Calculated properties

1. Al₅ScN₆ (space group P3m1, trigonal), +3% equibiaxial strain in (0001): optB88-vdW theoretical band gap 2.93 eV
2. AgLi₄I₅ (space group R3m, rhombohedral): PET-OMat-S (machine-learned potential) volume 34.0 Å³ per atom
3. La₆As₂Se₃S (space group C2, monoclinic): PBEsol density of states within about 0.4 eV of the Fermi level 0.483 states/eV per atom, shear modulus (Hill average) 40.80 GPa, Young's modulus (Hill average) 104.0 GPa, Poisson's ratio (Hill average) 0.275, longitudinal speed of sound in a polycrystal 4.542 km/s, transverse speed of sound in a polycrystal 2.532 km/s
4. AgNa₂P (space group Cmcm, orthorhombic): rev-vdW-DF2 hole mass (harmonic mean over directions) 0.477 m_e
5. CdZnLa₂ (space group Pmm2, orthorhombic): r2SCAN density of states within about 0.2 eV of the Fermi level 1.001 states/eV per atom, mean Fermi velocity 2.919 10⁵ m/s, Drude plasma energy (mean over directions) 3.709 eV, resistivity times mean free path, ρλ (mean over directions) 15.28 10⁻¹⁶ Ω m²
6. NiRh₂Mo₃ (space group P6̄m2, hexagonal): PBEsol bulk modulus 276 GPa
7. Al₂NiCo (space group Pmc2₁, orthorhombic): HSE06 (remark: doubtful: it relaxed to a cell whose proportions differ from the given one's by over 8%) volume 11.7 Å³ per atom
8. Al₂Cu₃Ag (space group P3m1, trigonal): SCAN volume 13.6 Å³ per atom
9. Ga₂CuAgO₄ (space group P6̄m2, hexagonal), at 3 gigapascals: MACE-MPA-0 (machine-learned potential) lowest optical phonon at the zone centre (negative if imaginary) 46.67 cm⁻¹
10. Sr6ZrO8 (space group Fm-3m), +1.5% uniaxial strain along [111]: vdW-DF3-opt2 volume 17.4 Å³ per atom
11. Sr2ZrSnO6 (space group Pm): PBEsol elastic Debye temperature 318.7 K
12. AuCs₄HCl₂ (space group P2/m, monoclinic), [010] axis strained uniaxially by +0.5%: PET-MAD-S 1.6 (machine-learned potential) lowest optical phonon at the zone centre (negative if imaginary) 25.00 cm⁻¹